First-principles data

Within DFT (r2SCAN), an O atom (bonded to 1 In, 1 Ga and 2 Zn; 2.87 Å from the defect) at an O vacancy (charge 0; the missing O was bonded to 1 In, 1 Ga and 2 Zn; nearest metals Ga at 1.5 Å, Zn at 1.7 Å, In at 2.3 Å, Zn at 2.6 Å and Zn at 3.3 Å) in a-InGaZnO$_4$ (remark: not checked against measurements; a learned potential made the glass; with the core hole its sign may differ) is found to have an initial-state oxygen 1s core-electron binding energy minus its mean value in the film without defects of -0.06 eV and an initial-state ΔBE(O 1s) vs. the same atom without the defect of 0.07 eV.
cluster of 4 Rh atoms on Pt(111) (most stable 3D or vertical isomer) was studied in r2SCAN+rVV10 (remark: the program warned about an electronic state; its magnetic state differs between methods), where its shortest Rh-Rh distance in the cluster equals 2.45 Å, its minimum distance to surface Pt atoms equals 2.59 Å, its net atomic charge summed over the cluster, Bader method equals 0.62 e, its total Hirshfeld spin moment of the cluster equals 5.8 μB and its cluster–support adhesion energy, E$_{adh}$ (gas-phase cluster fixed in the adsorbed geometry as reference, positive for binding) equals 8.75 eV.
(tert-butyl)phosphine adsorbed on amorphous HfO$_2$ with 6.7 OH/nm² (1.19 nm² supercell) was studied in r2SCAN+rVV10 (remark: one patch of a glass that a learned potential made), where its μ$_{cell}$(after adsorption) − μ$_{cell}$(before adsorption), positive for the positive end outward equals 0.24 e Å, its ZPVE contribution to the adsorption energy equals 0.04 eV and its ΔS$_{ads}$^harm at 250 °C, 1 bar equals -168 J/(mol K).
Within DFT (PBEsol), interstitial Sn in monoclinic ZrO2 (P21/c) (in the lowest form on its migration path) (remark: a rival form or path lies close; not checked against measurements) is found to have a relaxation volume of the defect with charge 0 of 21.0 Å³.
The reaction O-H* + Ta(NtBu)(NEt2)3 → O-Ta(NtBu)(NEt2)2* + HNEt2 (first ligand exchange) on hydroxylated hexagonal La$_2$O$_3$(0001) at a coverage of 10.0 OH per nm² (1.20 nm² surface cell) was studied in transition-state theory on ωB97M-V//r2SCAN+rVV10 (remark: r2SCAN+rVV10 missed its lab check on barriers; crowded by its periodic images), where its log10(k/s⁻¹) from the adsorbed state at 100 °C equals 7.4, its log10(k/s⁻¹) from the adsorbed state at 200 °C equals 8.5, its log10(k/s⁻¹) from the adsorbed state at 300 °C equals 9.2 and its log10(k/s⁻¹) from the adsorbed state at 400 °C equals 9.7.
Au_6/c-TaN(100) (clean surface, distorted cubic substrate) (best structure from the search, no reaction with the substrate) was studied in DFT (PBEsol) (remark: the same calculation in r2SCAN+rVV10 missed its lab check; the thin slab's layers came apart, and that gain counts as binding; a soft, vacancy-free slab, unlike the real crystal), where its cluster binding energy per atom vs. separated adatoms on the surface (positive = bound) equals 0.34 eV, its per-atom energy with the bulk metal as zero equals 0.32 eV, its energy released per atom on forming the adsorbed cluster from free gas-phase atoms (positive if exothermic) equals 3.41 eV and its dissociation energy into adsorbed 3-atom and 3-atom clusters equals 0.65 eV.
on Mo(321), the step BHOC(CH$_3$)(CHC(CH$_3$)(O))(a) → acac(a) + BH(a) (acac: acetylacetonate) was studied in rev-vdW-DF2 (remark: not checked against measurements), where its reaction energy with each species adsorbed separately equals -0.36 eV.
A surface Al atom (bonded to 5 O, and to I of the adsorbate; 2.0 Å below the adsorbate-free surface's top heavy atom) beside intact adsorbed HfI4 on amorphous Al$_2$O$_3$ with 7.2 OH groups/nm² (surface concentration Γ = 0.90 nm⁻²) was studied in r2SCAN+rVV10 (remark: one small patch, and a learned potential made the glass; the surface is metastable, as it has a lower form; a bond of the surface opens), where its minimum Al–O bond length equals 1.84 Å, its largest bond length d(Al–O) equals 2.03 Å and its substrate–adsorbate bond distance d(Al–I) equals 2.81 Å.